DFT results

Calculations on AgNaRbSb (P2_1/m) with r2SCAN+rVV10 yield an atomic volume of 31 A^3/atom.
Calculations on Ag3PS4 (Pmn21) with r2SCAN yield a K_0 of 43 GPa.
Calculations on PbTl3Rb3O8 (R-3m) with r2SCAN yield an atomic volume of 18 A^3/atom.
Calculations on Nb5TaC6 (C2/m) with r2SCAN yield a g(E_F) of 0.33 per eV per atom.